Computed values

| compound | symmetry | theory | density of states within about 0.4 eV of the Fermi level [states/eV per atom] |
|---|---|---|---|
| GeSi5C2 | Pmm2 | GFN1-xTB (tight binding) | 0.049 |